{"compound": "barium pentafluoroaluminate (BaAlF5)", "space_group": "Pnma", "method": "r2SCAN meta-GGA", "theoretical minimum vertical gap between the valence and conduction bands [eV]": 8.20}
{"compound": "RbKCoO3", "space_group": "Ama2", "system": "element: Co", "method": "PBEsol+U+V (U and V by linear response)", "largest atomic magnetic moment from PBEsol+U+V [μ_B]": 2.78}
{"compound": "Li3Ni4O8", "space_group": "R-3", "system": "double counting: following, kelvin: 600", "method": "PBEsol+DMFT at 600 K, paramagnetic", "Eg (DMFT, paramagnetic) [eV]": 0.0, "maximum persistent local moment μ_loc (one Cartesian component, paramagnetic DMFT) [μ_B]": 1.0, "max. local √⟨m_z²⟩ (DMFT) [μ_B]": 1.37}
{"compound": "Rh3Pt2In6", "space_group": "P4/mmm", "method": "DFT (PBE)", "net magnetic moment μ [μB per atom]": 0.00}